Crystal  Space group  Case  Method  Remark  Result  measured
Gd2O3  Ia-3  P substituting for O, 1 in 24  r2SCAN meta-GGA  -  computed maximum bandgap in the neighbourhood of the Fermi energy 1.256 eV; computed energy gap between occupied and unoccupied states 1.088 eV  undoped Gd2O3 (Ia-3): band gap = 5.3 eV (approximate)
platinum zinc silicide Pt7ZnSi2  I4/mmm  Ag_Pt (11-fold site), 1/21 substitution  optB88-vdW  -  density of states within about 0.4 eV of the Fermi energy 0.383 states/eV per atom  -
barium niobium oxide Ba2Nb5O9  P4/mmm  Au_Nb (5-fold site), 1/10 substitution  HSE06 hybrid DFT  -  substitutional energy 4.44 eV  -
ZrTiSe4  P2/m  Bi substituting for Zr, 1 in 4  r2SCAN+D3(BJ)  -  length of lattice vector a 5.985 Å; b 3.714 Å; unit cell dimension c 6.473 Å; ⟨d⟩ from the doped site to its 6 NNs 2.847 Å; volume change per atom 1.274 %  -
AlTa2C MAX phase(10-10) slab  -  5.3-Å-thick slab  DFT (PBEsol)  -  workfunction 4.35 eV  -
MgPt4NiPd3 intermetallic  Fmm2  -  DFT (PBEsol)  -  E_form -0.23 eV atom⁻¹  -
barium copper arsenide BaCuAs  P63/mmc  neutral Va_Ba, 24-site supercell  r2SCAN meta-GGA  -  average outward displacement of the defect's nearest neighbors -0.024 Å; maximum host-atom displacement 0.068 Å  -
CuSO3  C2/m  -  DFT-LDA  -  maximum local spin moment 0.471 μ_B  -
CaMgIn  Pnma  -  r2SCAN meta-GGA  -  length of lattice vector a 7.778 Å; b 4.851 Å; unit cell dimension c 8.753 Å; D_calc 3.604 g/cm3; mean nearest-neighbor separation 3.068 Å; min. internuclear distance 2.917 Å  -
ZrTiZnGa  I-4m2  Sc substituting for Zr, 1 in 8  DFT (PBEsol)  -  substitutional energy -0.02 eV  -
Pd5Ag2Bi  C2/m  neutral Ag vacancy, 32-atom cell, from the pure elements  optPBE-vdW  doubtful: it includes the strain energy of another functional's geometry  formation energy E_f 1.08 eV  -
MoRuNi intermetallic  -  thin film exposing the (010) face, thickness: approx. 8 Å, indexing: ordered cell  DFT (PBEsol)  -  workfunction 4.93 eV  -
Ga6Al2NP7  Pm  -  r2SCAN meta-GGA  -  length of lattice vector a 9.238 Å; b 3.786 Å; unit cell dimension c 9.252 Å  -
Ba6RhPd2Au intermetallic  R3  neutral N_i, 30-site supercell  rev-vdW-DF2  -  density of states within about 0.4 eV of the Fermi energy 0.561 states/eV per atom  -
La5As4Bi  R-3m  -  PET-OMat-S (machine-learned potential)  -  E_form -1.45 eV atom⁻¹  -
Sb4SeTe5  Imm2  (010) surface, 12.3 Å film  DFT (PBEsol)  doubtful: the gap is so narrow that the bands may be crossed or inverted  computed minimum direct energy gap 0.132 eV  -
Ti6N2O(10-10) slab  P-31m  4.5-Å-thick slab  HSE06 hybrid DFT  -  computed band gap Eg 0.00 eV  -
TiNbAl6 intermetallic  P4/mmm  -  DFT-LDA  -  density of states within about 0.4 eV of the Fermi energy 0.588 states/eV per atom  -
gold indium bismuth antimonide Au4InBiSb2  I4/mmm  neutral In_Bi, 32-site supercell  r2SCAN+SOC  -  density of states within about 0.4 eV of the Fermi energy 0.452 states/eV per atom  -
Pt3Se4Te2  R3  Br_Te (site 2 of 2), 1/8 substitution  rev-vdW-DF2  -  density of states within about 0.4 eV of the Fermi energy 0.388 states/eV per atom  -
calcium zinc germanide Ca5Zn4Ge  P4/mmm  (110) slab, 7.6-Å-thick slab  HSEsol  -  workfunction 3.18 eV  -
silver antimony ditelluride (AgSbTe2)  P-3m1  neutral Va_Ag (site 1 of 2), 36-atom simulation cell, with respect to the elemental phases  MACE-MPA-0 (machine-learned potential)  -  formation energy E_f 0.42 eV  -
indium gallium telluride In5Ga3Te8  I4/mmm  neutral Ga_Te (next to 1 Ga and 5 In), 32-site supercell  r2SCAN meta-GGA  -  density of states within about 0.4 eV of the Fermi energy 0.361 states/eV per atom  -
yttrium zirconium oxide Y3ZrO  R-3m  Hf_Zr, 1/7 substitution  DFT (PBEsol)  -  density of states within about 0.4 eV of the Fermi energy 1.089 states/eV per atom  -